formula & case & functional & remark & result \\
\hline
monoclinic HfO$_{2}$ & nitrogen–hydrogen defect pair ($\mathrm{N_{O}}$–$\mathrm{H_{i}}$), O site in a shell of 4 Hf, mean radius 2.20 Å, charge states -1 and -2 with net moments of 1 μB and 0 μB respectively, the -1 state being metastable & DD-r2SCAN & one charge is never the lowest (negative U); the pair isn't bound at some charges; the host also self-traps holes; such values missed their lab check & vertical emission energy if radiative (hole capture at charge -2) 1.57 eV; vertical photoionization energy (hole release from charge -1) 5.42 eV \\
hydrogenated amorphous carbon (a-C:H, 36 at.% H, C$_{96}$H$_{54}$ cell) & one CH4 molecule, guest stationary in the most stable position of one cell, its centre 2.79 Å from the nearest atom of the empty glass, nearest guest–host pair H–H at 2.20 Å & r2SCAN+rVV10 & the glass is a bond-switching model & harmonic wavenumber of the guest with the glass held still (13th highest mode) 110 cm-1; harmonic wavenumber of the guest with the glass held still (14th highest mode) 80 cm-1 \\
amorphous Si2N2O with 1.7 NH2, 3.4 OH and 3.4 NH per nm² & reaction O-H* + RuO4 → O-RuO3(OH)*, 1.18 nm² cell, gas at 10 Pa & transition-state theory on rev-vdW-DF2//r2SCAN+rVV10 & this method missed its lab check on sticking probabilities; its edge-sharing tetrahedra may be unusually reactive; one patch of a glass that a learned potential made; the slab has a lower form & log10 of the reverse rate constant in s⁻¹ (250 °C) 11.2 \\
reaction Ru(Me-amd)2* → Ru(CH3NC(CH3)NCH2)(Me-amd)* + H* on Ru(10-11) & Me-amd: N,N'-dimethylacetamidinate & r2SCAN+rVV10//rev-vdW-DF2 & this method puts whole depositions too far uphill & reaction energy (each species adsorbed separately) -0.44 eV \\
free pair of neutral magnesium and manganese atoms & ΔE = E$_{pair}$ − ΣE_atom, lowest electronic state identified & scalar-relativistic r2SCAN & not checked against measurements & interaction energy (2.8 Å apart) -0.013 eV; interaction energy (3 Å apart) -0.132 eV \\
a-InGaZnO$_{4}$ at a low density of 5.24 g/cm³ & O atom (bonded to 1 In and 3 Zn; 3.98 Å from the defect) at an O vacancy holding two H (charge +2; as one H on metal and a hydroxyl; the missing O was bonded to 2 Ga and 1 Zn; nearest metals Ga at 1.7 Å, Ga at 1.9 Å, In at 4.0 Å, Ga at 4.0 Å and Zn at 4.2 Å) & DFT-r2SCAN & such values missed their lab check; a learned potential made the glass & quadrupole coupling C_Q of ¹⁷O -1.86 MHz; field-gradient asymmetry η 0.40 \\
amorphous 2:1:3 indium-gallium-zinc oxide & O atom (bonded to 1 In, 1 Ga and 2 Zn at 1.86 to 2.32 Å), quenched structure 2, no defects & LAK on r2SCAN geometries & such values missed their lab check; a learned potential made the glass; the sign means little, as η is near 1 & quadrupole coupling C_Q of ¹⁷O -2.16 MHz \\
non-crystalline Al$_{2}$O$_{3}$ with 7.2 surface OH groups per square nanometer & bis(tert-butylimido)bis(dimethylamido)molybdenum adsorbed on a full inhibitor layer of aniline (bound by aniline + OH* → C6H6N* + H2O; 4.5 per nm²), supercell area 1.11 nm², p$_{gas}$ = 10 Pa & transition-state theory on HSE06-D3(BJ)//r2SCAN+rVV10 & not checked against measurements; crowded by its periodic images; one patch of a glass that a learned potential made; the slab has a lower form; with estimated vibrations & log10 of the equilibrium fractional coverage by the intact molecule, ignoring reactions (250 °C) -8.2 \\